Simulation summary

crystal	space group	system	method	remark	result
reactant complex of the gas-phase oxidative addition Rh(acac)(cod) + HCl → RhH(acac)(cod)Cl	-	singlet; acac: acetylacetonate, cod: 1,5-cyclooctadiene	PW6B95-D3(BJ)//ωB97X-D3(BJ)	not checked against measurements	relative enthalpy ΔH at 298 K (isolated reactants taken as zero) -29.2 kJ mol⁻¹
one In atom on a perfect, vacancy-free 1T-HfSe$_{2}$ ML sheet (freestanding)	-	where it lands, in a periodic sheet of 48 atoms	r2SCAN+rVV10	the spin state depends on the k-mesh	highest occupied molecular orbital (HOMO) energy with respect to the vacuum on the atom's side of the sheet -4.62 eV; E$_{LUMO}$ vs. vacuum level on the side with the atom -4.55 eV
vapor-phase conversion of Ni(PF$_{3}$)$_{3}$ into NiHI(PF$_{3}$)$_{3}$ via HI oxidative addition	-	-	PW6B95-D3(BJ)//ωB97X-D3(BJ)	the same calculation in ωB97M-V missed its lab check on transition metals' reaction enthalpies; the path may end in a higher isomer of the product	ΔH of reaction at 298 K -68.5 kJ mol⁻¹
pristine Ru(0001)	-	reaction HfCl4 → HfCl3* + Cl* at a full inhibitor layer of (dimethylamino)trimethylsilane (bound by SiMe3(NMe2) → SiC5H14N* + ½ H2; 1.9 per nm²), 1.57 nm² cell	rev-vdW-DF2//r2SCAN+rVV10	not checked against measurements; the inhibitors move aside, over an unknown barrier	final-state energy with products adsorbed, relative to reactants at infinite separation -1.33 eV
wurtzite Zn0.67Mg0.33O with Y on 4.17% of the cation sites and compensating vacancies on 2.08% of the cation sites	-	stress-free, one quasi-random Zn29Mg16Y2O48 cell	HSE06	not checked against measurements	unit-cell dimension a 3.299 Å; c-axis length 5.116 Å
amorphous MgSiO$_{3}$ network	-	reaction Si-O + H2O → Si-OH + H-O of one molecule with one Si-O bond, lowest found in a search over such bonds	PBE0-D3(BJ) on r2SCAN+rVV10 geometries	barely checked against measurements; a learned potential made the glass; probably about 0.2 eV too low, to judge by coupled cluster on molecules; the search is unsure in glasses with a metal; the attacked bond doesn't fully break	ΔE‡ (relative to the separated gas molecule and glass) -0.01 eV
an adlayer of CH3C on Si/Ti-terminated Ti5Si3(0001)	-	1.44 nm² cell	optB88-vdW//rev-vdW-DF2	not checked against measurements; its magnetic state may differ from rev-vdW-DF2's	E$_{form}$ per adsorbate (mean, 4.2 nm⁻², reference states CH$_{4}$(g), H$_{2}$(g)) 1.20 eV
bond-breaking step Al(N(CH$_{3}$)$_{2}$)F$_{2}$_ads → Al(N(CH$_{3}$)$_{2}$)F_ads + F_ads on the Al/Rh-terminated RhAl(110) slab	-	-	harmonic transition-state theory on r2SCAN+rVV10//rev-vdW-DF2	the same calculation in rev-vdW-DF2 missed its lab check on barriers	log10 of the forward rate constant in s⁻¹ at 200 °C 4.3; log10 of the forward rate constant in s⁻¹ at 300 °C 5.9; log10 of the forward rate constant in s⁻¹ at 400 °C 7.0; log10 of the site-normalized backward rate constant in s⁻¹ at unit coverages, 300 °C 11.1; log10 of the reaction probability per gas-surface collision at 300 °C 0.0
gas-phase dissociative ionization e⁻ + Mo(PhEt) → Mo + PhEt⁺ + 2 e⁻	-	PhEt: ethylbenzene	B2GP-PLYP-D3(BJ)//ωB97X-D3(BJ)	not checked against measurements	thermodynamic energy threshold E$_{thr}$ at 0 K 10.30 eV
amorphous InGaZnO4 (cooled at 270 K/ps)	-	In atom (neighbours O at 2.03, 2.05, 2.21, 2.25 and 2.31 Å; nearest metal Ga at 2.88 Å; 2.4 Å from the defect) at an O vacancy (charge +2; the missing O was bonded to 2 In and 2 Zn; nearest metals In at 2.2 Å, In at 2.4 Å, Zn at 2.7 Å, Zn at 2.9 Å and Zn at 3.1 Å)	r2SCAN ΔSCF	not checked against measurements; a learned potential made the glass; without the cell's charged background, about 0.2 eV higher per unit of positive charge	E$_{B}$(In 3d) − ⟨E$_{B}$(In 3d, defect-free film)⟩ 0.59 eV
amorphous In-Ga-Zn-O (In:Ga:Zn = 1:3:6)	-	In atom (bonded to 5 O; 3.65 Å from the defect) at an O vacancy (charge 0; the missing O was bonded to 2 In, 1 Ga and 1 Zn; nearest metals Zn at 1.8 Å, In at 1.8 Å, Ga at 2.3 Å, In at 2.6 Å and Zn at 3.3 Å)	r2SCAN	not checked against measurements; a learned potential made the glass; it may ionize in a larger cell; with the core hole its sign may differ	initial-state In 1s core-level binding energy shift relative to the In average in the defect-free film -0.19 eV; initial-state In 1s core-level shift (CLS) from the same atom's binding energy in the pristine structure -0.13 eV
single gold adatom on bare TiN(111) ending in Ti	-	-	transition-state theory on r2SCAN+rVV10 with rev-vdW-DF2's prefactor	this method missed its lab check on barriers; the program warned about an electronic state; the slab's magnetism may be an artefact; only a scale, as the barrier is under 3 kT	single-path hopping rate in the most favourable direction at 400 °C 9.6e+10 s⁻¹
3C-carborundum	#216	Ni dopant on a Si site (NiSi), net spin 2 μB at charge 0 and 3 μB at charge -1	HISS	from an extrapolated curve; such barriers missed their lab check, and real ones can be far lower	hole capture barrier E$_{b}$ (classical, CCD, initial charge state q = -1) 0.64 eV
pair of neutral Kr and Sr atoms in vacuum	-	lowest electronic state found, head-on collision, by centre-of-mass energy	scalar-relativistic PBE0	not checked against measurements	distance of closest approach r$_{0}$ at E = 1 eV 2.626 Å; distance of closest approach r$_{0}$ at E = 3 eV 2.258 Å; distance of closest approach r$_{0}$ at E = 10 eV 1.888 Å; distance of closest approach r$_{0}$ at E = 30 eV 1.551 Å; distance of closest approach r$_{0}$ at E = 100 eV 1.189 Å; distance of closest approach r$_{0}$ at E = 300 eV 0.889 Å
rutile TiO$_{2}$ with 2 Ti replaced by Ga and 1 oxygen vacancy in a supercell of 8 formula units	-	lowest arrangement found, (001) film at -2% biaxial strain, space group Cm, the ideal rutile cell's axes a ≤ b	PBEsol on r2SCAN+rVV10 geometries	not checked against measurements	site-averaged aa component of the O Born effective charge tensor -2.82 e; mean Born charge of oxygen in the b direction -2.82 e; mean oxygen Born dynamical charge along c -3.19 e
Mo(110) with half a monolayer of O adsorbed at three-fold hollows in a (2×1) pattern	-	surface O atom (bonded to 3 Mo, and to Si of the adsorbate; 0.3 Å above the adsorbate-free surface's top heavy atom) beside reacted SiH4 (split into SiH3 (on O) and H (on Mo)), coverage 0.89 per nm²	RPBE ΔSCF on r2SCAN+rVV10 geometries	its lab check passed, but had no case like this; other products may be lower	O 1s XPS peak position on a Fermi-referenced binding-energy scale calibrated with one measured line 531.67 eV
gas-phase dissociative ionization e⁻ + GeMe2F2 → GeMe2F + F⁺ + 2 e⁻	-	-	PBE0-D3(BJ)//ωB97X-D3(BJ)	not checked against measurements	thermodynamic energy threshold E$_{thr}$ at 0 K 22.99 eV
α-cristobalite SiO$_{2}$(101) with 4.9 Si-CH$_{3}$ per nm² and adsorbed CO$_{2}$	-	coverage 0.61 per nm², reacted: C2H3O2 (with CH3 from the surface, on Si)	ωB97M-V//r2SCAN+rVV10	not checked against measurements; other products may be lower	adsorption energy of the reacted state relative to the gas-phase molecule (negative if exothermic) -0.92 eV
reaction Ta((CH3)3CN)(N(CH3)2)2(NH3)* → Ta((CH3)3CN)(N(CH3)2)2* + NH3* on N-terminated ε-TaN(10-11)	-	-	RPBE//rev-vdW-DF2	-	forward barrier E$_{a}$,fwd, referenced to the adsorbed reactant 0.51 eV
CH2NH adsorbed on Si-terminated NbSi2(10-12)	-	-	RPBE//rev-vdW-DF2	the same calculation in rev-vdW-DF2 missed its lab check	E$_{ad}$ (negative = bound) -1.13 eV; formation energy E$_{f}$ with respect to gaseous CH$_{4}$, NH$_{3}$ and H$_{2}$ 1.33 eV
amorphous In-Ga-Zn oxide (In:Ga:Zn = 2:2:1)	-	O atom (bonded to 3 In; 2.62 Å from the defect) at interstitial H (charge -1; as H on metal; nearest metals In at 1.9 Å, In at 1.9 Å, Zn at 3.0 Å, Ga at 3.3 Å and In at 3.4 Å)	r2SCAN	such values missed their lab check; a learned potential made the glass; usually not the lowest form at this charge	¹⁷O quadrupole coupling constant (C_Q) 4.85 MHz; EFG asymmetry parameter η 0.35
amorphous In-Ga-Zn-O (In:Ga:Zn = 1:2:1)	-	O atom (bonded to 1 In and 2 Ga; 3.54 Å from the defect) at an O vacancy holding one H (charge -1; as H on metal; the missing O was bonded to 1 Ga and 3 Zn; nearest metals Zn at 1.7 Å, Zn at 1.8 Å, Zn at 2.3 Å, Ga at 2.8 Å and In at 3.5 Å)	LAK on r2SCAN geometries	such values missed their lab check; a learned potential made the glass; metals trap two of the electrons, and in HSE06 such forms are almost never as stable as charge +1	¹⁷O quadrupole coupling constant (C_Q) 5.51 MHz
nonpolar orthorhombic Pbcn Hf$_{0.5}$Zr$_{0.5}$O$_{2}$ co-doped with 6.25% Ga on the cation sublattice and 3.12% F on the anion sublattice	-	stress-free, one quasi-random Hf15Zr15Ga2O62F2 cell	PBEsol	not checked against measurements	computed band gap (counting any defect levels) 4.34 eV
the reaction CH3CHNHCH3* → CH3CNHCH3* + H* on Ni/Si-terminated NiSi(111)	-	-	rev-vdW-DF2	not checked against measurements	ΔE$_{rxn}$ (species adsorbed separately) -0.12 eV
monoclinic (P21/c) Hf0.5Zr0.5O2 with Sn on 6.25% of the cation sites	-	clamped to the polar phase's (001) plane at -2% biaxial strain, in its own lowest orientation, one quasi-random Hf15Zr15Sn2O64 cell	r2SCAN+rVV10	not checked against measurements	one third of the trace of the static dielectric tensor at fixed strain 17.6; static κ normal to the film at fixed strain, long axis out-of-plane, 2-fold axis in-plane 15.2; direction-averaged optical permittivity 4.74; ε$_{min}$^S (static, smallest principal value) 14.8; intermediate principal static dielectric constant at constant strain 18.4; largest principal static dielectric constant at fixed strain 19.5
elemental silicon-I	-	Li–vacancy complex (Li$_{\mathrm{i}}$–V$_{\mathrm{Si}}$), net spin 2 μB at charge +1 and 3 μB at charge 0	HISS	the spin is unsure; this method missed its lab check	(+1/0) donor level above the valence band 0.31 eV; (+1/0) donor level below the conduction band 1.10 eV
Zn-O bond cleavage in Zn(OH)(H$_{2}$O)$_{2}$-OZn(OH)(H$_{2}$O)$_{2}$ (a cluster model for In, Ga, Zn or Sn oxides such as IGZO or ITO) by aqueous H$_{3}$PO$_{4}$	-	3 further explicit waters, etchant at 1 mol/L, a path on which the metal first binds the new group	r2SCAN-D4/SMD//B3LYP-D4	this method missed its lab check; includes the metal's uptake of water; the metal may hold too few waters; forms with a further bridge, which can be much lower, were left out	ΔG of the reactant complex vs. separated reactants (25 °C) -63.3 kJ mol⁻¹; G(intermediate) − G(separated reactants) at 25 °C (bond intact, new non-aqua ligand on the metal) -87.6 kJ mol⁻¹; ΔG of TS2 vs. separated reactants (Zn–O cleavage, 25 °C) -61.5 kJ mol⁻¹; Gibbs free energy of the product complex relative to the separated reactants at 25 °C -79.7 kJ mol⁻¹
a-In-Zn-O (cation ratio In:Zn = 1:1)	-	O atom (of those within 4 Å) whose 1s level changes most at an O vacancy holding one H (charge +1)	LAK on r2SCAN geometries	such values missed their lab check; a learned potential made the glass; some sites include a lasting rearrangement of the glass	mean abs(C_Q) of ¹⁷O over 12 sites 3.06 MHz; min abs(C_Q) of ¹⁷O over 12 sites 1.74 MHz; ¹⁷O C_Q magnitude (max of 12 sites) 4.88 MHz; 1σ variation over 12 sites in the unsigned ¹⁷O NMR quadrupolar coupling C_Q 0.96 MHz; 4-site mean of the magnitude of C_Q = eQV_zz/h for O-17 bound to 2 In and 2 Zn 2.89 MHz; 4-site mean of the magnitude of C_Q = eQV_zz/h for O-17 bound to 3 In and 1 Zn 2.71 MHz
aqueous conversion of [Cu(C4H5NO4)(H2O)]⁻ (distorted T-shaped, singlet, ligand bound by 1 amine N and 1 carboxyl O) to [Cu(C4H5NO4)]⁻ (T-shaped, singlet, ligand bound by 1 amine N and 2 carboxyl O)	-	balanced by liquid water; ligand, in any protonation state: iminodiacetate	LC-ωPBE-D3(BJ)/SMD//B3LYP-D4 with no outer waters	not checked against measurements	standard ΔG at 25 °C -4.4 kJ mol⁻¹
wurtzite GaN	P63mc	interstitial Mg, charge +2	r2SCAN	-	on-site spring constant k$_{min}$ of magnesium in the most compliant direction 12.3 eV/Å²; on-site force constant of Mg along the intermediate principal axis 18.2 eV/Å²; on-site force constant of Mg along the stiffest direction 18.2 eV/Å²
the gas-phase ion-pair formation e⁻ + C2F4 → CF2⁺ + CF2⁻ + e⁻	-	parent molecule: tetrafluoroethylene	ωB97M-V//ωB97X-D3(BJ)	not checked against measurements	thermodynamic energy threshold E$_{thr}$ at 0 K 14.04 eV
Σ55 (756)[11-2] symmetric tilt grain boundary in fcc Ir	-	-	RPBE	the same calculation in r2SCAN missed its lab check	GBE (grain boundary energy) 1.410 J m-2